Simulation summary

With r2SCAN+rVV10 on rev-vdW-DF2 geometries, we obtain for an ordered monolayer of the alcohol C12H26O (R-OH → RO* + H*, R = dodecyl, H* on a surface anion) on pristine AlN(10$\bar{1}$0) (2.59 molecules per square nanometre, with 2 in the computational cell) (remark: this kind of calculation missed its lab check; such changes were mostly too negative) a ΔWF upon coating (vacuum-level offset, band bending not included) of -0.22 eV.
With BEEF-vdW on rev-vdW-DF2 geometries, we obtain for an ordered monolayer of the carboxylic acid C12H25NO2 (R-COOH → RCOO* + H*, R = 11-aminoundecyl, H* on a surface anion) on pristine GaN(10$\bar{1}$0) (3.04 molecules per square nanometre, with 1 in the computational cell) (remark: this kind of calculation missed its lab check; such changes were mostly too negative) a ΔWF upon coating (vacuum-level offset, band bending not included) of -1.36 eV.
Calculations on an ordered monolayer of the carboxylic acid C7H6O2 (R-COOH → RCOO* + H*, R = phenyl, H* on a surface anion) on bare rutile GeO2(110) (4.2 molecules per nm², 3 per cell) with BEEF-vdW on rev-vdW-DF2 geometries (remark: this kind of calculation missed its lab check; sensitive to the slab's thickness; such changes were mostly too negative) yield a ΔWF upon coating (vacuum-level offset, band bending not included) of -2.76 eV.
With BEEF-vdW on rev-vdW-DF2 geometries, we obtain for an ordered monolayer of the thiol C10H5F17S (R-SH → RS* + ½ H2, R = 1H,1H,2H,2H-perfluorodecyl) on clean Ti(0001) (3.37 molecules per square nanometre, with 1 in the computational cell) (remark: this kind of calculation missed its lab check; r2SCAN+rVV10's magnetism here may be an artefact; such changes were mostly too negative; without spin, though the layer may be magnetic) a work function shift ΔΦ on coating of -1.35 eV.
With r2SCAN+rVV10 on rev-vdW-DF2 geometries, we obtain for an ordered monolayer of the carboxylic acid C12H22O2 (R-COOH → RCOO* + ½ H2, R = undec-10-enyl) on clean Ag(111) (4.63 molecules per square nanometre, with 1 in the computational cell) (remark: this kind of calculation missed its lab check; such changes were mostly too negative) a work function shift ΔΦ on coating of -0.05 eV.
With r2SCAN+rVV10 on rev-vdW-DF2 geometries, we obtain for an ordered monolayer of the sulfonic acid C18H38O3S (R-SO3H → RSO3* + ½ H2, R = octadecyl) on clean Ta(110) (5.21 molecules per square nanometre, with 2 in the computational cell) (remark: this kind of calculation missed its lab check; such changes were mostly too negative) a work function shift ΔΦ on coating of -3.32 eV.
Calculations on an ordered monolayer of C6H6O (R-OH → RO* + ½ H2, R = phenyl) on clean Au(111) (4.58 molecules per square nanometre, with 2 in the computational cell) with optB88-vdW on rev-vdW-DF2 geometries (remark: this kind of calculation missed its lab check; such changes were mostly too negative; noisy by about 0.05 eV; without the herringbone reconstruction) yield a work function shift ΔΦ on coating of -0.58 eV.
Calculations on an ordered monolayer of the carboxylic acid C7H5F9O2 (R-COOH → RCOO* + H*, R = 1H,1H,2H,2H-perfluorohexyl, H* on a surface anion) on clean anatase TiO$_{2}$(101) surface (3.45 molecules per square nanometre, with 2 in the computational cell) with rev-vdW-DF2 (remark: this kind of calculation missed its lab check; such changes were mostly too negative) yield a ΔWF upon coating (vacuum-level offset, band bending not included) of 0.60 eV.
Calculations on an ordered monolayer of the amine C4H11N (R-NH2 → RNH2*, R = butyl) on bare ZrN(100) (4.77 molecules per nm², 1 per cell) with r2SCAN+rVV10 on rev-vdW-DF2 geometries (remark: this kind of calculation missed its lab check; such changes were mostly too negative) yield a work function shift ΔΦ on coating of -1.21 eV.
Calculations on an ordered monolayer of the alcohol C4H10O (R-OH → RO* + H*, R = butyl, H* on a surface anion) on pristine ($\bar{1}$11) facet of monoclinic-phase ZrO$_{2}$ (2.25 molecules per square nanometre, with 1 in the computational cell) with BEEF-vdW on rev-vdW-DF2 geometries (remark: this kind of calculation missed its lab check; such changes were mostly too negative) yield a ΔWF upon coating (vacuum-level offset, band bending not included) of -0.72 eV.
With rev-vdW-DF2, we obtain for an ordered monolayer of the alkene C8H8 (Si-H* + R-CH=CH2 → Si-CH2CH2R*, R = phenyl) on hydrogen-terminated silicon (110) surface with a single hydrogen atom on every outermost silicon atom (3.19 molecules per square nanometre, with 2 in the computational cell) (remark: this kind of calculation missed its lab check; such changes were mostly too negative) a ΔWF upon coating (vacuum-level offset, band bending not included) of -0.27 eV.
With rev-vdW-DF2, we obtain for an ordered monolayer of the phosphonic acid C2H7O3P (R-PO(OH)2 → RPO3H* + ½ H2, R = ethyl) on clean Ni(111) (4.81 molecules per square nanometre, with 1 in the computational cell) (remark: this kind of calculation missed its lab check; such changes were mostly too negative) a work function shift ΔΦ on coating of -1.29 eV.